Calculated properties

crystal & space group & system & method & remark & v$_F$ (Fermi-surface average) [×10⁵ m/s] \\
\hline
NiAs-type RhBi & - & r2SCAN-relaxed structure & r2SCAN with spin–orbit coupling & the lattice has imaginary phonons at 295 K in one or more functionals & 6.79 \\
LaRh & Cmcm & r2SCAN structure, axes a < c < b & r2SCAN with spin–orbit coupling & - & 5.25 \\
orthorhombic YPdZn & Pnma & r2SCAN-optimized geometry with lattice parameters b < a < c & LAK & - & 5.72 \\
hexagonal SrIn$_2$ & P6$_3$/mmc & r2SCAN-relaxed structure & LAK & - & 5.68 \\
pyrite-type rhodium ditelluride & - & r2SCAN-relaxed structure & HSE & - & 5.58 \\
half-Heusler MgCuSb & F$\bar{4}$3m & r2SCAN-relaxed structure & GGA-PBEsol & - & 6.76 \\
hexagonal LuAuAl & P$\bar{6}$2m & r2SCAN-relaxed structure & HSE & - & 6.28 \\
cubic Li$_2$PdAl & F$\bar{4}$3m & r2SCAN-relaxed structure & HSE & - & 10.9 \\
orthorhombic MoRhP & Pnma & r2SCAN-optimized geometry with lattice parameters b < a < c & r2SCAN with spin–orbit coupling & - & 3.00 \\
tetragonal Rh$_2$MoO$_6$ & P4$_2$/mnm & r2SCAN-relaxed structure & r²SCAN & it has a gap, or nearly one, in some functional, so may be no metal & 1.69 \\
monoclinic iridium ditelluride & C2 & r2SCAN-optimized geometry with lattice parameters b < a < c & GGA-PBEsol & without dispersion, so weakly bound layers or chains may lie too far apart & 5.53 \\
ThCr2Si2-type LaIr$_2$Si$_2$ & - & r2SCAN-relaxed structure & LAK & - & 6.72 \\
delta-niobium dihydride & - & r2SCAN-relaxed structure & LAK & - & 5.97 \\
KNi2In9 & P6/mmm & r2SCAN structure & HSE & - & 8.46 \\
cubic CsHgCl3 & Pm-3m & r2SCAN structure & r2SCAN with spin–orbit coupling & without dispersion, so weakly bound layers or chains may lie too far apart; its Fermi surface is small, so slight doping could change this greatly; it has a gap, or nearly one, in some functional, so may be no metal & 3.85 \\
B1 lanthanum bismuthide & - & r2SCAN-relaxed structure & r2SCAN with spin–orbit coupling & without dispersion, so weakly bound layers or chains may lie too far apart & 5.15 \\